First-principles data

Crystal  System  Method  Remark  Result
the reaction MoO2Cl2* + Zn* → MoO2Cl* + ZnCl* on Mo(110)  -  RPBE//rev-vdW-DF2  this method puts whole depositions too far uphill  reaction energy (each species adsorbed separately) 0.04 eV
reaction Ir(acac)2* → Ir(acac)* + acac* on Si-terminated IrSi(011) (axes b < a < c)  acac: acetylacetonate  r2SCAN+rVV10//rev-vdW-DF2  this method puts whole depositions too far uphill  reaction energy (each species adsorbed separately) -0.57 eV
(100) face of MgO with no preadsorbed species  etch step Br2(g) → Br (on 1 Mg) + Br (on 1 O) (Br2 breaking its Br-Br bond), 1.41 nm² surface cell  RPBE//r2SCAN+rVV10  not checked against measurements; the product is barely a minimum  reaction energy (from the separated reactants to the product) 0.84 eV
CHOH(ads) → CH(ads) + OH(ads) on Mo5Si3(110) with Si termination  -  RPBE//rev-vdW-DF2  not checked against measurements  reaction energy (each species adsorbed separately) -1.49 eV
reaction Sc(Me-amd)* + H* → Sc* + HMe-amd* on Al/Sc-terminated Al3Sc(111)  HMe-amd: N,N'-dimethylacetamidine, Me-amd: N,N'-dimethylacetamidinate  RPBE//rev-vdW-DF2  this method puts whole depositions too far uphill  reaction energy (each species adsorbed separately) 2.10 eV
CH2OH* -> HCHO* + H* on RhSi(011) with the MnP structure, Si-terminated, in the b < a < c setting  -  r2SCAN+rVV10//rev-vdW-DF2  not checked against measurements  reaction energy (each species adsorbed separately) -0.54 eV
SiI* → I* + Si* on Si-terminated PtSi(011) (b < a < c setting)  -  r2SCAN+rVV10//rev-vdW-DF2  not checked against measurements  reaction energy (each species adsorbed separately) -0.46 eV
the reaction CH3C(C)C(CH)CH3* → CH3C(C)CCH3* + CH* on Ru(0001)  -  RPBE//rev-vdW-DF2  not checked against measurements  reaction energy (each species adsorbed separately) 0.14 eV
clean (001) surface of C54-TiSi2  reaction HfCp(NMe2)3 → Hf(NMe2)3* + C5H5* (HfCp(NMe2)3 = (cyclopentadienyl)tris(dimethylamido)hafnium), 1.57 nm² supercell  rev-vdW-DF2//r2SCAN+rVV10  not checked against measurements; other bonds change too; the slab has a lower form  reaction energy (from the separated reactants to the adsorbed products) -2.31 eV
CH3F(a) → CH3(a) + F(a) on RhAl(110)-Al/Rh  -  rev-vdW-DF2  not checked against measurements  reaction energy (each species adsorbed separately) -1.16 eV
CH2NH(a) → CH2N(a) + H(a) on NiAl(110)-Al/Ni  -  optB88-vdW//rev-vdW-DF2  not checked against measurements  reaction energy (each species adsorbed separately) -0.26 eV
the reaction AlH2F* → AlHF* + H* on Al/Co-terminated CoAl(110)  -  rev-vdW-DF2  this method puts whole depositions too far uphill  reaction energy (each species adsorbed separately) -0.20 eV
non-crystalline SiO2 with 4.1 surface OH groups per square nanometer  reaction O-H* + Ru(EtCp)(dmpd) → O-Ru(EtCp)* + Hdmpd (Ru(EtCp)(dmpd) = (2,4-dimethylpentadienyl)(ethylcyclopentadienyl)ruthenium) at a full inhibitor layer of (dimethylamino)trimethylsilane (bound by SiMe3(NMe2) + H* → SiC3H9* + C2H7N; 2.8 per nm²), less one molecule per cell,, 1.45 nm² supercell  rev-vdW-DF2//r2SCAN+rVV10  not checked against measurements; one patch of a glass that a learned potential made; the slab has a lower form  reaction energy (from the separated reactants to the adsorbed products) 0.22 eV; reaction energy (from the separated reactants to the separated products) 1.40 eV
Ta3N5 (amorphous)  reaction Ta-N + H2O → Ta-OH + H-N of one molecule with one Ta-N bond, single site chosen for a low-energy TS and product: bond length 1.93 Å, Ta under attack bound to 6 N, departing N bound to 2 Ta with a bond angle of 145°  rev-vdW-DF2 on r2SCAN+rVV10 geometries  the same calculation in r2SCAN+rVV10 missed its lab check on reaction energies; a learned potential made the glass; other bonds change too; the search is unsure in glasses with a metal; the attacked bond doesn't fully break  reaction energy (from the free gas and the empty glass, negative if favourable) -1.30 eV
wz-CoO(0001) with 5.7 bridging OH nm⁻², as a model of the native oxide on cobalt  reaction Hacac → acac* + H* (by O-H scission; Hacac = acetylacetone (enol)), 1.40 nm² supercell  optB88-vdW//r2SCAN+rVV10  not checked against measurements; this method nearly closes the oxide's gap  reaction energy (from the separated reactants to the adsorbed products) -1.72 eV
the reaction MoO2(NH2)Cl2* → MoO2Cl2* + NH2* on Mo/N-terminated β-Mo2N(001)  -  rev-vdW-DF2  this method puts whole depositions too far uphill  reaction energy (each species adsorbed separately) -0.73 eV
N(CH3)2* → CH3NCH2* + H* on the Si-terminated tetragonal WSi2(112) surface  -  optB88-vdW//rev-vdW-DF2  not checked against measurements; the surface itself rearranges  reaction energy (each species adsorbed separately) 0.20 eV
reaction of adsorbed Ta(NH2)I with adsorbed H to form adsorbed Ta(NH2) and HI on the N-terminated (10-11) surface of ε-TaN  -  rev-vdW-DF2  this method puts whole depositions too far uphill  reaction energy (each species adsorbed separately) 2.52 eV
surface reaction CH3N(C)CH2* + O* ⟶ CH3N(C)CH* + OH* on the W(110) slab  -  optB88-vdW//rev-vdW-DF2  not checked against measurements  reaction energy (each species adsorbed separately) 0.92 eV
reaction Ti(Cp)* + H* → Ti* + CpH* on Al-terminated γ-TiAl(110)  -  r2SCAN+rVV10//rev-vdW-DF2  this method puts whole depositions too far uphill; the energy of spin polarization is rev-vdW-DF2's; the slab's lower magnetic state isn't used  reaction energy (each species adsorbed separately) 2.97 eV
bond scission of adsorbed CH2C(CH2)NH that gives CH2C(CH2)N* and H* on copper (111)  -  RPBE//rev-vdW-DF2  not checked against measurements  reaction energy (each species adsorbed separately) 0.73 eV
the reaction CF2O* → CFO* + F* on Co(0001)  -  r2SCAN+rVV10//rev-vdW-DF2  not checked against measurements  reaction energy (each species adsorbed separately) -1.30 eV
TiN(111), with a full layer of O in the places of the next N, and H on one O in three  reaction O-H* + Ru(tmm)(CO)3 → O-Ru(CO)3(tmm·H)* (Ru(tmm)(CO)3 = tricarbonyl(trimethylenemethane)ruthenium) at a full inhibitor layer of trimethoxy(propyl)silane (bound by Si(nPr)(OMe)3 + H* → SiC5H13O2* + CH4O; 1.8 per nm²), 1.62 nm² cell  optB88-vdW//r2SCAN+rVV10  not checked against measurements  reaction energy (from the separated reactants to the adsorbed products) 0.53 eV
the reaction RuCl(CO)3* → RuCl(CO)2* + CO* on Ru/Si-terminated CsCl-type RuSi(110)  -  r2SCAN+rVV10//rev-vdW-DF2  this method puts whole depositions too far uphill  reaction energy (each species adsorbed separately) -0.52 eV
Ir(111) with 3.9×10¹⁴ cm⁻² F adsorbed on the terrace  etch step *IrF3 + *F → IrF4(g) (the Ir is an adatom, and takes F from the terrace), 1.02 nm² surface cell  RPBE//r2SCAN+rVV10  not checked against measurements; the open-shell product is less sure  reaction energy (to the separated products) 1.35 eV; desorption energy of the gaseous product 0.73 eV; desorption energy of the gaseous product (from its lowest adsorbed form found) 0.83 eV
surface reaction Ti(CH3)(a) → Ti(CH2)(a) + H(a) on the Si termination of TiSi(210) (unit cell axes b < c < a)  -  r2SCAN+rVV10//rev-vdW-DF2  this method puts whole depositions too far uphill  reaction energy (each species adsorbed separately) 0.41 eV
AlBrI3(ads) → AlI3(ads) + Br(ads) on Al-terminated Al3Ta(110)  -  optB88-vdW//rev-vdW-DF2  this method puts whole depositions too far uphill; a bond is so stretched that an adsorbate may be little more than its pieces  reaction energy (each species adsorbed separately) -0.62 eV
the reaction CH3CHCH2* → CH2CHCH2* + H* on Si-terminated NiSi2(111)  -  rev-vdW-DF2  not checked against measurements  reaction energy (each species adsorbed separately) 0.15 eV
Cl-passivated Si(100)-2×1 with each dimer atom bonded to one Cl  reaction SiHCl3 → SiHCl2* + Cl* (opening one of the surface's Si-Si bonds), 1.18 nm² supercell  ωB97M-V//r2SCAN+rVV10  not checked against measurements  reaction energy (from the separated reactants to the adsorbed products) 1.58 eV
amorphous Si3N4 with surface densities of 4.3 NH2 and 4.3 NH per nm²  reaction Ru(dmbd)(CO)3 → Ru(dmbd)(CO)2* + CO (Ru(dmbd)(CO)3 = tricarbonyl(2,3-dimethylbutadiene)ruthenium), 1.16 nm² supercell  rev-vdW-DF2//r2SCAN+rVV10  not checked against measurements; its edge-sharing tetrahedra may be unusually reactive; one patch of a glass that a learned potential made; the slab has a lower form  reaction energy (from the separated reactants to the adsorbed products) 0.13 eV; reaction energy (from the separated reactants to the separated products) 0.27 eV; desorption energy of the gaseous product 0.13 eV
reaction RhO(MeCp)* → Rh(MeCp)* + O* on Rh(111)  -  RPBE//rev-vdW-DF2  this method puts whole depositions too far uphill  reaction energy (each species adsorbed separately) -0.34 eV
hydroxylated m-ZrO2(-111) with 4.5 × 10¹⁴ bridging OH/cm²  reaction [C4H9O]* + Ru(tmm)(CO)3 → [C4H9O]Ru(tmm)(CO)2* + CO (Ru(tmm)(CO)3 = tricarbonyl(trimethylenemethane)ruthenium) at a full inhibitor layer of butanal (bound by butanal + H* → C4H9O*; 3.0 per nm²), 1.33 nm² supercell  ωB97M-V//r2SCAN+rVV10  not checked against measurements; the separated products may be too high  reaction energy (from the separated reactants to the separated products) 1.04 eV